Simulation summary

Within WC, Y3Sc3AsTe5 (Cm) is found to have a N(E) within ~0.4 eV of EF of 0.536 states/eV per atom.

Within GGA-PBEsol, Ba2NiAg3Si2 (P3m1) is found to have an enthalpy of formation of -0.22 eV atom⁻¹.